K4Na4W7MoO24 (P4mm) was studied in r²SCAN+rVV10 (remark: the magnetic order is undecided), where its largest atomic moment equals 0.72 μB, its magnetisation equals 0.04 T, its size of the spin polarisation at Fermi level equals 1 % and its lead of parallel spins over the best other order equals -4 meV per magnetic atom.
Within r²SCAN+U, Cu16Cd7PdO32 (I-4, #82) is found to have a largest atomic moment of 0.65 μB and a magnetisation of 0.04 T.